diffusion of the interstitial O along the Σ5 (310)[001] symmetric tilt grain boundary in CsCl-type NiAl / RPBE (remark: not checked against measurements) / defect formation energy at the boundary minus that of the same defect in bulk NiAl: -1.91 eV